*CH3CNHCH → *CH3CNHC + *H over Ru(10-15) by RPBE//rev-vdW-DF2 (remark: not checked against measurements) → reaction energy (each species adsorbed separately) -0.85 eV
*CH2CH2I → *C2H4 + *I over Ni(111) by RPBE//rev-vdW-DF2 (remark: the saddle is mainly another motion than the bond's breaking) → activation barrier from the adsorbed reactant 0.24 eV
low-density amorphous InGaZnO4 (5.24 g/cm³), O atom (bonded to 2 In and 2 Zn at 1.92 to 2.42 Å), pristine, quenched model 1 by r²SCAN with semicore states (remark: such values missed their lab check; a learned potential made the glass) → quadrupole coupling C_Q of ¹⁷O -3.20 MHz
the gas-phase dissociative ionization e⁻ + ReOCl3 → ReCl3 + O⁺ + 2 e⁻ by CCSD(T)//ωB97X-D3(BJ) (remark: not checked against measurements; some of this molecule's thresholds have a large triples correction) → thermochemical threshold energy at 0 K 19.79 eV
Ni2Si(101) surface (space group Pnma, orthorhombic), outer planes as cut: Si/Ni/Ni/Ni at depths of 0.0/0.3/0.6/0.7 Å, axes: 5.0 × 3.7 × 7.0 Å by r²SCAN+rVV10//rev-vdW-DF2 (remark: not checked against measurements) → surface energy 2.36 J/m2
CH3NH* fragmentation step giving CH3* + NH* on a TiN(100) slab with an N/Ti mixed termination by harmonic transition-state theory on rev-vdW-DF2 (remark: this method missed its lab check on barriers) → log10 of the forward rate constant in s⁻¹ (200 °C) -12.0, log10 of the forward rate constant in s⁻¹ (300 °C) -7.6, log10 of the forward rate constant in s⁻¹ (400 °C) -4.5, log10 of the backward rate constant in s⁻¹ (300 °C, per site at unit coverages) -2.8
gaseous tetraethoxotitanium (Ti(OEt)4), C atom (bonded to 3 H and C; one of 4 alike), isolated molecule by RPBE ΔSCF on r²SCAN+rVV10 geometries → core-level C 1s binding energy (from the vacuum level, calibrated to one measured line) 290.35 eV, core-level C 1s binding-energy shift (relative to C bonded to 4 H in gaseous CH4) -0.49 eV
free-standing (100) slab of polar orthorhombic (Pca21) Hf0.5Zr0.5O2 with 6 cation layers, polar axis along c, alternating Hf and Zr planes, 1 NH3 adsorbed per 26 Å² surface cell on each side by HSE06 on r²SCAN+rVV10 geometries (remark: not checked against measurements; sensitive to the arrangement of H; the k-mesh can miss a band edge) → ionisation energy (polarization's positive face) 6.41 eV, ionisation energy (polarization's negative face) 6.64 eV, electron affinity (polarization's positive face) 1.61 eV, electron affinity (polarization's negative face) 1.85 eV, theoretical band gap (counting any surface states) 4.80 eV
gas-phase dissociative electron attachment e⁻ + InH(NEtMe) → InH + NEtMe⁻ by r²SCAN-D4//ωB97X-D3(BJ) (remark: not checked against measurements) → thermochemical threshold energy at 0 K 0.60 eV
gaseous Al(C2H5)3 by HSE06-D3(BJ)//r²SCAN+rVV10 (remark: only r2SCAN+rVV10 has a lab check's verdict) → dimerisation energy (per dimer, negative if bound) -1.04 eV
diamond cubic Si (space group Fd-3m, cubic), V_Si–O_i, charge -1, spin 1/2, about C2v symmetry, nucleus: Si with 4 Si at 2.36 to 2.38 Å, 2.38 Å from the atom with the most spin, mean of 2 alike by DFT-HSE06 (remark: rough, as it's sensitive to the k-mesh; the isotropic part lacks core polarization) → principal ²⁹Si hyperfine value (smallest in size) -22.2 MHz, principal ²⁹Si hyperfine value (middle in size) -23.6 MHz, principal ²⁹Si hyperfine value (largest in size) -35.8 MHz
single H2O inserted into amorphous In-Ga-Zn oxide (1:1:2 cation ratio) as an intact molecule or an OH pair, at a site beside a void where it rests at charge 0 as two hydroxyls, with O bonded to Ga at 1.91 Å, In at 2.13 Å, and O bonded to Zn at 1.98 Å, In at 2.21 Å by HISS (remark: a learned potential made the glass; not checked against measurements, and a related check on crystals missed; one site in one model; includes a lasting rearrangement of the glass) → energy as two hydroxyls less that as the whole molecule -0.30 eV
SrBi3 (space group Pm-3m, cubic), structure optimized with r2SCAN by DFT-r2SCAN (remark: without dispersion, so weakly bound layers or chains may lie too far apart) → product ρλ of resistivity and mean free path (constant mean free path) 13.0 ×10⁻¹⁶ Ω m²
hydroxylated β-Ga2O3(010), with 5.8 terminal OH and 5.8 bridging OH per nm², reaction O-H* + TiCl4 → O-TiCl3* + HCl (first ligand exchange), 1.37 nm² cell by transition-state theory on rev-vdW-DF2//r²SCAN+rVV10 (remark: r2SCAN+rVV10 missed its lab check on barriers; other bonds change too; the products lie above the transition state) → log10 of the rate constant of crossing the barrier in s⁻¹ (from an intermediate, 100 °C) 7.4, log10 of the rate constant of crossing the barrier in s⁻¹ (from an intermediate, 200 °C) 8.5, log10 of the rate constant of crossing the barrier in s⁻¹ (from an intermediate, 300 °C) 9.2, log10 of the rate constant of crossing the barrier in s⁻¹ (from an intermediate, 400 °C) 9.7
H-passivated InP(001) with a 2×2 reconstruction, reaction InCH3(g) + H* → InH(CH3)* (insertion in a surface bond) at a surface P atom, one H per dimer, 1.39 nm² cell by r²SCAN+rVV10 → In-P distance at the transition state (a bond that the reaction forms) 3.40 Å, In-H distance at the transition state (a bond that the reaction forms) 1.82 Å, P-H distance at the transition state (a bond that the reaction breaks) 1.96 Å, lower bound on the transition state's imaginary frequency 634 cm-1
Si-terminated bare CoSi2(111) surface (outermost trilayer Si-Co-Si), C atom (bonded to H and C, and to Si and Co of the surface; one of 2 alike) of intact adsorbed C2H2, at a coverage of 0.91/nm² by r²SCAN+rVV10 → bond length C-H 1.09 Å, bond length C-C 1.40 Å, bond length C-Si (to the surface) 1.87 Å, bond length C-Co (to the surface) 2.08 Å, height above the adsorbate-free surface's top heavy atom 1.3 Å